When a Zr–La defect pair (Zr_Hf–La_Hf) in monoclinic HfO2 (charge +2, spin 3/2, about C1 symmetry, nucleus: La with 7 O at 2.34 to 2.42 Å, part of the defect, 4.31 Å from the atom with the most spin) is calculated with r2SCAN on HSE06 geometries, the N↑ − N↓ in the atom's Voronoi cell is 0.043 electrons.

When a Cl–C defect pair (Cl_C–C_Si) in 4H-SiC (4H polytype, charge +2, spin 1/2, on the hexagonal site of Si and the quasi-cubic site of C, about Cs symmetry, nucleus: Si with 4 C at 1.87 to 1.91 Å, 2.61 Å from the atom with the most spin, mean of 2 alike) is calculated with r2SCAN on HSE06 geometries, the N↑ − N↓ in the atom's Voronoi cell is 0.035 electrons.